DFT results

trigonal ZnMoN2 (zinc molybdenum nitride) (P3m1)
functional: HISS
theoretical bandgap: 0.00 eV

tetragonal KCuIn2Se4 (potassium copper indium selenide) (I-42m)
functional: MACE-MPA-0 (machine-learned potential)
bulk modulus B: 37 GPa

tetragonal Ca2ScCu4Ge3 (calcium scandium copper germanide) (P-4m2)
functional: MACE-MPA-0 (machine-learned potential)
bulk modulus B: 69 GPa

trigonal intermetallic MgZn2Bi2 (P-3m1)
functional: PET-OMAD-S (machine-learned potential)
elastic constant C44: 4.47 GPa
Poisson's ratio (Hill): 0.415
v_L (polycrystal): 2.665 km s⁻¹
polycrystalline shear wave velocity: 1.016 km s⁻¹
Debye temperature from elastic constants: 117.6 K

orthorhombic Sr4TiCoO8 (strontium titanium cobalt oxide) (Cmmm)
functional: DFT (r2SCAN)
mass per unit volume: 5.311 g/cc
mean distance to the closest neighbouring atom: 2.086 Å

tetragonal Pb5S2SeTe2 (I4mm), +3% (110) biaxial strain
functional: DFT (PBEsol)
conduction-band effective mass: 0.40 m0

Co9Cu5 (Amm2)
functional: SevenNet-0 (machine-learned potential)
bulk modulus B: 168 GPa

monoclinic Pb8S5SeTe2 (P2/m), uniaxial strain ∥ [001]: +4.5%
functional: hybrid DFT (HSE06)
mean atomic volume: 29.3 A^3/atom

tetragonal Au4MnTe4 (gold manganese telluride) (I-42m)
functional: DFT (PBEsol)
formation energy per atom: 0.02 eV atom⁻¹

cubic intermetallic Ti3Ru (Fm-3m), under 7.5 GPa pressure
functional: BEEF-vdW
magnetic moment per atom: 0.43 μ_B/atom

rhombohedral TiZrSe2H2Br2 (R3m), (0001) biaxial strain, ε_∥ = -2.25%, ε_⊥ = 0
functional: HSE06+D3
theoretical E_g (direct): 2.231 eV
strain energy: 12.55 meV atom⁻¹
mean in-plane normal stress in the tension-positive convention: -5.042 GPa

Tl2ZnF4 (I4/mmm)
functional: DFT (r2SCAN)
harmonic mean of the directional hole effective masses: 1.651 m0
median photon energy of the optical transitions: 7.785 eV

V6WFe (Amm2), +0.5% biaxial strain in the (001) plane
functional: SG4
theoretical bandgap: 0.00 eV

rhombohedral HgBiP (mercury bismuth phosphide) (R3m)
functional: OFR2
formation energy per atom: 0.14 eV atom⁻¹

Zr2CoNiSi2 (C2/m)
functional: DFT (PBEsol)
formation energy per atom: -0.90 eV atom⁻¹

tetragonal BaTa4S6 (barium tantalum sulfide) (P4/mmm)
functional: SevenNet-0 (machine-learned potential)
bulk modulus B: 98 GPa

tetragonal Hf6Ga2Ge (hafnium gallium germanide) (P4/mmm)
functional: r2SCAN-L
D(E) averaged from about 0.2 eV below to about 0.2 eV above E_F: 1.009 states/eV per atom

tetragonal intermetallic Pd7Cu (I4/mmm)
functional: DFT (r2SCAN)
frequency of the lowest Γ-point optical mode (negative values denote imaginary frequencies): 97.87 1/cm

tetragonal NbTi3P2 (niobium titanium phosphide) (I4mm)
functional: DFT (PBEsol)
frequency of the lowest Γ-point optical mode (negative values denote imaginary frequencies): 145.4 1/cm

orthorhombic YWN3 (yttrium tungsten nitride) (Pmc2_1)
functional: SG4
median photon energy of the optical transitions: 4.889 eV

Na2Se5 (C2/m)
functional: DFT (r2SCAN)
harmonic mean of the directional hole effective masses: 0.417 m0

monoclinic PtC2O4 (P2_1/c)
functional: GW (G0W0 from HSE06)
theoretical E_g (direct): 4.242 eV
median photon energy of the optical transitions: 10.88 eV

triclinic C11H13ClN2O (P-1), uniaxially strained by +1.5% along [100], zero transverse strain
functional: B3PW91
theoretical bandgap: 4.59 eV

trigonal Fe2S3 (iron sesquisulfide) (P-31c)
functional: PBEsol+SOC
magnetic moment per atom: 0.33 μ_B/atom